1. 4H-SiC (P63mc) with In on 2.78% of the C sites (1.3×10²¹ cm⁻³), periodic array of neutral dopants, site beside 4 Si (hexagonal), at the undoped r2SCAN lattice, site symmetry 3m, no spin-orbit coupling: HSE06 on r²SCAN geometries (remark: not checked against measurements; another form is close in energy, and other methods may prefer it) share of the conduction band edge on In 6.7 %, spin splitting of the conduction band edge (minority minus majority) 0.024 eV